First-principles data

## ZnBiCl in Cmcm
r²SCAN+D3(BJ) results
remark: doubtful: the gap is so narrow that the bands may be crossed or inverted
calculated Eg (direct): 0.260 eV

## CdSiBr6 in R-3
hybrid DFT (HSE06) results
ΔEf: -0.72 eV per atom

## ScInGeAl in #2
hybrid DFT (HSE06) results
calculated energy band gap: 0.00 eV

## Heusler MnRh2Al
DFT (LDA) results
mean atomic volume: 12.9 Å3/atom

## MnCo3 in #166, on the lattice of RuCo3
DFT (PBEsol) results
remark: doubtful
frequency of the lowest Γ-point optical mode (negative values denote imaginary frequencies): 109.5 1/cm

## Cs2PbBr4 in #12, -1% biaxial strain in the (010) plane
DFT (r2SCAN) results
mean atomic volume: 40.0 Å3/atom

## tungsten triselenide in #221, +2.4% biaxial strain in the (001) plane
DFT (r2SCAN) results
remark: doubtful
elastic strain energy: 16.60 meV per atom

## CSi3 in #8
DFT (PBEsol) results
mean atomic volume: 14.4 Å3/atom